1. amorphous Ga2O3, O atom (bonded to 3 Ga; 3.17 Å from the defect) at an O vacancy holding two H (charge +2; as one H on metal and a hydroxyl; the missing O was bonded to 3 Ga; nearest metals Ga at 1.8 Å, Ga at 1.9 Å, Ga at 2.2 Å, Ga at 2.8 Å and Ga at 2.9 Å): HSE06 on r2SCAN geometries (remark: such values missed their lab check; a learned potential made the glass; the sign means little, as η is near 1) ¹⁷O quadrupolar coupling constant C_Q 5.64 MHz
2. amorphous InGaZnO_x (In/Ga/Zn molar ratio 1/3/2), O atom (bonded to 2 In and 1 Ga; 3.17 Å from the defect) at interstitial H (charge -1; as a hydroxyl; nearest metals Zn at 2.4 Å, Zn at 2.5 Å, Zn at 2.8 Å, In at 2.9 Å and Ga at 2.9 Å): HSE06 on r2SCAN geometries (remark: such values missed their lab check; a learned potential made the glass; metals trap two of the electrons, and in HSE06 such forms are almost never as stable as charge +1) ¹⁷O quadrupolar coupling constant C_Q 4.53 MHz
3. amorphous In-Ga-Zn oxide (In:Ga:Zn = 3:1:1), O atom (neighbours In at 2.15 Å (which has 5 O), In at 2.25 Å (6 O), In at 2.27 Å (6 O), In at 2.52 Å (6 O); 2.76 Å from the defect) at interstitial H (charge -1; as H on metal; nearest metals Zn at 1.7 Å, In at 1.9 Å, In at 3.0 Å, In at 3.3 Å and Ga at 3.4 Å): HSE06 on r2SCAN geometries (remark: such values missed their lab check; a learned potential made the glass; usually not the lowest form at this charge) ¹⁷O quadrupolar coupling constant C_Q 3.47 MHz, asymmetry parameter of the nuclear quadrupole interaction 0.31
4. a-Ga-Zn-O (cation ratio Ga:Zn = 1:2), O atom (bonded to 2 Ga and 1 Zn; 3.14 Å from the defect) at interstitial H (charge -1; as a hydroxyl; nearest metals Ga at 2.4 Å, Zn at 2.5 Å, Zn at 2.5 Å, Zn at 2.6 Å and Zn at 3.0 Å): LAK on r2SCAN geometries (remark: such values missed their lab check; a learned potential made the glass; it may ionize in a larger cell; metals trap two of the electrons, and in HSE06 such forms are almost never as stable as charge +1) ¹⁷O quadrupolar coupling constant C_Q 4.90 MHz
5. low-density amorphous InGaZnO₄ (4.75 g/cm³), O atom (bonded to 2 Ga and 1 Zn; 2.77 Å from the defect) at an O vacancy holding two H (charge 0; as two H on metals; the missing O was bonded to 2 In and 1 Ga; nearest metals Ga at 1.7 Å, In at 2.0 Å, In at 2.4 Å, Ga at 3.3 Å and Zn at 3.8 Å): HSE06 on r2SCAN geometries (remark: such values missed their lab check; a learned potential made the glass) ¹⁷O quadrupolar coupling constant C_Q 5.72 MHz
6. amorphous InGaZnO_x (In/Ga/Zn molar ratio 4/2/3), O atom (bonded to 1 In and 2 Ga; 3.01 Å from the defect) at an O vacancy (charge 0; the missing O was bonded to 1 In, 1 Ga and 1 Zn; nearest metals Ga at 1.6 Å, Zn at 1.7 Å, In at 2.3 Å, In at 3.0 Å and Zn at 3.1 Å): r2SCAN (remark: such values missed their lab check; a learned potential made the glass) ¹⁷O quadrupolar coupling constant C_Q 5.29 MHz, asymmetry parameter of the nuclear quadrupole interaction 0.78
7. amorphous In-Ga-Zn oxide (In:Ga:Zn = 5:1:3), O atom (bonded to 1 In and 3 Zn; 3.77 Å from the defect) at an O vacancy holding one H (charge -1; as H on metal; the missing O was bonded to 2 In, 1 Ga and 1 Zn; nearest metals Ga at 2.0 Å, In at 2.2 Å, In at 2.2 Å, Zn at 2.3 Å and In at 3.4 Å): r2SCAN (remark: such values missed their lab check; a learned potential made the glass; it may ionize in a larger cell; metals trap two of the electrons, and in HSE06 such forms are almost never as stable as charge +1) ¹⁷O quadrupolar coupling constant C_Q 2.95 MHz, asymmetry parameter of the nuclear quadrupole interaction 0.88
8. a-In-Zn-O (cation ratio In:Zn = 2:1), O atom (bonded to 1 In and 3 Zn; 2.84 Å from the defect) at an O vacancy holding two H (charge +2; as one H on metal and a hydroxyl; the missing O was bonded to 2 In and 2 Zn; nearest metals In at 2.0 Å, Zn at 2.1 Å, In at 2.7 Å, Zn at 3.3 Å and Zn at 3.4 Å): r2SCAN (remark: such values missed their lab check; a learned potential made the glass) ¹⁷O quadrupolar coupling constant C_Q -2.34 MHz, asymmetry parameter of the nuclear quadrupole interaction 0.49
9. amorphous In₂O₃, O atom (bonded to 4 In at 2.13 to 2.50 Å) (the lower in coupling of 2 such), quenched sample no. 1, free of defects: LAK on r2SCAN geometries (remark: such values missed their lab check; a learned potential made the glass) ¹⁷O quadrupolar coupling constant C_Q 1.26 MHz
10. amorphous In-Ga-Zn oxide (In:Ga:Zn = 2:1:2), O atom (bonded to 3 In and 1 Ga; 3.28 Å from the defect) at an O vacancy holding two H (charge 0; as two H on metals; the missing O was bonded to 1 In, 1 Ga and 2 Zn; nearest metals Zn at 2.0 Å, Zn at 2.0 Å, Ga at 2.5 Å, In at 2.8 Å and Zn at 3.1 Å): LAK on r2SCAN geometries (remark: such values missed their lab check; a learned potential made the glass; includes a lasting rearrangement of the glass) ¹⁷O quadrupolar coupling constant C_Q 3.09 MHz
11. a-In-Ga-O (cation ratio In:Ga = 1:1), O atom (bonded to 1 In and 2 Ga; 3.35 Å from the defect) at an O vacancy holding two H (charge +2; as one H on metal and a hydroxyl; the missing O was bonded to 2 In and 1 Ga; nearest metals Ga at 1.9 Å, In at 2.3 Å, In at 2.3 Å, Ga at 3.6 Å and In at 3.7 Å): LAK on r2SCAN geometries (remark: such values missed their lab check; a learned potential made the glass) ¹⁷O quadrupolar coupling constant C_Q 4.18 MHz
12. a-In-Ga-O (cation ratio In:Ga = 1:5), O atom (bonded to 1 In and 2 Ga; 3.88 Å from the defect) at interstitial H (charge -1; as a hydroxyl; nearest metals Ga at 2.5 Å, In at 2.6 Å, Ga at 2.7 Å, Ga at 3.0 Å and Ga at 3.1 Å): r2SCAN (remark: such values missed their lab check; a learned potential made the glass; metals trap two of the electrons, and in HSE06 such forms are almost never as stable as charge +1) ¹⁷O quadrupolar coupling constant C_Q 6.23 MHz, asymmetry parameter of the nuclear quadrupole interaction 0.03
13. amorphous InGaZnO_x (In/Ga/Zn molar ratio 2/1/3), O atom (bonded to 1 In, 1 Ga and 2 Zn; 3.14 Å from the defect) at interstitial H (charge -1; as H on metal; nearest metals Ga at 1.6 Å, Ga at 2.0 Å, Zn at 2.6 Å, Zn at 3.1 Å and In at 3.3 Å): HSE06 on r2SCAN geometries (remark: such values missed their lab check; a learned potential made the glass; usually not the lowest form at this charge; the sign means little, as η is near 1) ¹⁷O quadrupolar coupling constant C_Q 4.38 MHz
14. amorphous InGaZnO_x (In/Ga/Zn molar ratio 3/1/2), O atom (bonded to 2 In, 1 Ga and 1 Zn at 1.84 to 2.41 Å), quenched sample no. 4, free of defects: HSE06 on r2SCAN geometries (remark: such values missed their lab check; a learned potential made the glass) ¹⁷O quadrupolar coupling constant C_Q 2.12 MHz
15. amorphous InGaZnO_x (In/Ga/Zn molar ratio 4/1/1), O atom (bonded to 3 In; to 3 In and 1 Ga without the defect; 2.72 Å from the defect) at an O vacancy holding one H (charge +1; as H on metal; the missing O was bonded to 1 In and 2 Ga; nearest metals Ga at 1.8 Å, In at 2.3 Å, Ga at 2.7 Å, In at 3.6 Å and In at 3.6 Å): r2SCAN (remark: such values missed their lab check; a learned potential made the glass; the sign means little, as η is near 1) ¹⁷O quadrupolar coupling constant C_Q 3.20 MHz, asymmetry parameter of the nuclear quadrupole interaction 0.92
16. amorphous InGaZnO_x (In/Ga/Zn molar ratio 2/2/1), O atom (bonded to 3 In and 1 Ga; 3.91 Å from the defect) at interstitial H (charge +1; as a hydroxyl; nearest metals Ga at 2.4 Å, In at 2.6 Å, In at 2.7 Å, In at 3.0 Å and Ga at 3.3 Å): LAK on r2SCAN geometries (remark: such values missed their lab check; a learned potential made the glass; includes a lasting rearrangement of the glass) ¹⁷O quadrupolar coupling constant C_Q 1.91 MHz